Computed values

the gas-phase ion-pair formation e⁻ + Mg(SH)2 → Mg(SH)⁺ + SH⁻ + e⁻ by B2GP-PLYP-D3(BJ)//ωB97X-D3(BJ) (remark: not checked against measurements) => reaction threshold energy from thermochemistry at 0 K 8.59 eV
CH$_{2}$NH adsorption on Ru/Si-terminated CsCl-type RuSi(110) by r2SCAN+rVV10//rev-vdW-DF2 (remark: the same calculation in rev-vdW-DF2 missed its lab check on binding energies) => Gibbs adsorption energy within the harmonic approximation at 200 °C and 10 Pa -0.02 eV, Gibbs adsorption energy within the harmonic approximation at 300 °C and 10 Pa 0.26 eV, Gibbs adsorption energy within the harmonic approximation at 400 °C and 10 Pa 0.53 eV
interstitial H atom close to the interface between SiO$_{2}$ and Si(001) (model no. 2), 1.9 Å into the Si from interface 2, bonded to 2 Si at charge +1, bonded to 1 Si at charge -1, Fermi level at the VBM of Si, against H2 molecules by HSE06 (remark: one site in one model; not checked against measurements) => ΔH$_{f}$ (q = +1) 0.31 eV, ΔH$_{f}$ (q = 0) 0.91 eV, ΔH$_{f}$ (q = -1) 1.73 eV
HfSiO4 (I41/amd), B on Si's site next to interstitial H, in its lowest form at each charge by HSE06 (remark: the pair may not be bound; not checked against measurements) => relaxation volume for q = -2, E$_{F}$ at the VBM 3.4 Å^3, relaxation volume at charge -2, Fermi level at the bottom of the conduction band -4.5 Å^3, slope of defect formation energy vs. (001) biaxial tensile strain, charge state -2, Fermi level at VBM -11 meV/%, strain sensitivity of the defect formation energy under [100] uniaxial tensile stress, signed minimum over orientations (q = -2, Fermi level at VBM) -36 meV/%, max ∂E$_{form}$/∂ε for [100] uniaxial stress, tension positive, maximum taken over orientations, charge state q = -2, ε$_{F}$ = VBM 25 meV/%
the gas-phase reaction Mg(OMe)2 → MgH(OMe) + HCHO by PBE0-D3(BJ) => absolute value of the TS imaginary frequency 290 1/cm, interatomic distance between carbon and hydrogen in the transition state, for the bond that breaks 2.447 Å, interatomic distance between magnesium and oxygen in the transition state, for the bond that breaks 2.133 Å, d$_{TS}$(Mg-H), forming bond 1.747 Å
cubic Rh (Fm$\bar{3}$m), free-standing 0.76 nm thick (100) film, at 300 K, for charge transport in the [001] direction in a slab of 4 atomic planes by RPBE on rescaled r2SCAN geometries (remark: not checked against measurements; functionals differ widely on its moments) => ballistic Landauer conductance per unit width at μ − E$_{F}$ = -0.2 eV 21.6 G₀/nm, ballistic Landauer conductance per unit width at μ − E$_{F}$ = -0.1 eV 22.4 G₀/nm, ballistic Landauer conductance per unit width at μ − E$_{F}$ = +0.1 eV 19.4 G₀/nm, ballistic Landauer conductance per unit width at μ − E$_{F}$ = +0.2 eV 17.1 G₀/nm
aqueous conversion of [LaF3(H2O)5] (distorted dodecahedral, singlet) to [LaF3(H2O)3] (octahedral, singlet), any H2O consumed or released counted as liquid water by PBE0-D3(BJ)/SMD//B3LYP-D4 with no outer waters (remark: not checked against measurements) => ΔG⦵ at 25 °C -19.4 kJ mol⁻¹
orthorhombic Si2 Ti1 (Fddd), He trapped at a vacancy of Ti, helium with 10 Si and 4 Ti in its coordination shell by PBEsol on rescaled r2SCAN geometries (remark: not checked against measurements) => interstitial He–vacancy binding energy without zero-point correction (positive = attractive) 2.73 eV, E$_{b}$(He–vacancy) for interstitial He (positive = bound, incl. r²SCAN ZPE) 2.74 eV
the gas-phase dissociation TeH(SiMe3) → TeH + SiMe3 by ωB97M-V//ωB97X-D3(BJ) (remark: not checked against measurements) => bond cleavage energy at 0 K 2.94 eV
the aqueous cleavage of the B-N bond of B(NH2)(OH)-NHB(NH2)2 (a cluster model of boron nitride) by HF with H3O⁺, 3 further explicit waters, etchant at 1 mol/L, its parts already together, associative path by r2SCAN-D4/SMD//B3LYP-D4 (remark: this method missed its lab check) => free energy of the pre-reaction complex with respect to the isolated reactants at 25 °C -25.0 kJ mol⁻¹, ΔG of TS1 for B-F bond formation at 25 °C with respect to the separate reactants -17.2 kJ mol⁻¹, Gibbs free energy at 25 °C of adduct intermediate Int1 referenced to the infinitely separated reactants -68.9 kJ mol⁻¹, Gibbs free energy change from the isolated reactants to the second transition state (involving 3 H transfers) at 25 °C -35.3 kJ mol⁻¹, relative Gibbs energy of the adduct INT2 (25 °C, separated reactants as zero) -81.1 kJ mol⁻¹, relative free energy of the product complex (PC) at 25 °C, with the sum of the isolated reactants set to zero -100.0 kJ mol⁻¹
α-quartz SiO2 (P3221), Al on Si's site next to F on O's site, charge +1, spin 1/2, about C1 symmetry, nucleus: O with 1 Si at 1.65 Å and 1 Al at 1.72 Å, with the most spin by r2SCAN on HSE06 geometries (remark: HSE06, which gave the structure, may spread the hole too far; in a test radical the isotropic part was over 25% off the all-electron value) => isotropic ¹⁷O HFCC -39.9 MHz, b(¹⁷O) in A∥ = a + 2b -56.1 MHz
gas-phase reaction CoI → Co + I by a collision-limit estimate on r2SCAN-D4//PBE0-D3(BJ) (remark: not checked against measurements; spin-orbit coupling is treated only roughly) => upper-bound log10 k(p→∞) at 200 °C, with k in s⁻¹ -14.8, upper-bound log10 k(p→∞) at 300 °C, with k in s⁻¹ -9.6, upper-bound log10 k(p→∞) at 400 °C, with k in s⁻¹ -6.0